MS-PBEl run on PtSn₄ [Ccce, orthorhombic] finished: density of states within about 0.2 eV of the Fermi level = 0.314 states/eV per atom